Computed values

crystal  system  functional  remark  change in the ferromagnetic slab's spin moment on coating [μB per molecule]
clean Ni(111) single-crystal surface  ordered monolayer of the phosphonic acid C6H7O3P (R-PO(OH)2 → RPO3H* + ½ H2, R = phenyl), areal density 4.81 nm⁻², 2-molecule supercell  BEEF-vdW on rev-vdW-DF2 geometries  not checked against measurements; uncertain by about 0.2 μB  0.2